First-principles data

When NbMo2Ge2Si4 [Fmm2] is calculated with PET-OMAD-S (machine-learned potential), the bulk elastic modulus is 177 GPa.

We ran PBEsol on IrCo3 [Imm2] (+1.6% biaxial strain in the (001) plane, other dimensions held) and found that its N(E) within ~0.2 eV of E_F is 1.055 states/eV per atom, its average v_F is 2.818 10⁵ m/s, its spin polarization near E_F is -26.53 %, its highest spin moment of any atom is 1.716 μ_B, its strain energy per atom is 10.83 meV/atom and its mean in-plane stress (negative in compression) is 9.320 GPa.

We ran r2SCAN on Ca2Ti2SnO8 [C2/m] (-3% uniaxial strain along [001]) and found that its atomic volume is 12.8 Å³/atom.

When dimolybdenum nitride (Mo2N) [I41/amd] is calculated with LDA, the N(E) within ~0.2 eV of E_F is 0.711 states/eV per atom.

We ran PBEsol on Sc4SbS3 [Pmm2] and found that its atomic volume is 19.3 Å³/atom.

We ran PET-MAD-S 1.6 (machine-learned potential) on Li2CuPS4 [Pc] and found that its E_f is -0.88 eV per atom.

When NbNi7 [P-6m2] is calculated with PBEsol (remark: without LO-TO splitting), the maximum zone-center phonon frequency (no LO-TO splitting) is 290 cm⁻¹.

When La5Pb2O12 [C2/m] is calculated with HISS, the calculated E_g is 0.00 eV.

When Sc2VAsO8 [Amm2] (on the lattice of Sc2NbVO8) is calculated with r2SCAN, the electron band mass is 1.91 m₀.

We ran PBEsol on BaPbHf2O6 [Pmm2] and found that its longest O–neighbour distance in the first coordination sphere is 2.131 Å.

When Ba2ZnO3 [P-3m1] is calculated with WC, the calculated E_g^dir is 2.355 eV.

We ran r2SCAN on MoCrSb4 [Cm] and found that its a is 10.12 Å, its lattice parameter b is 3.712 Å, its cell parameter along the c axis is 8.174 Å, its volumetric mass density is 8.039 g/cc, its mean NN distance is 2.795 Å and its β (conventional cell) is 121.3 degrees.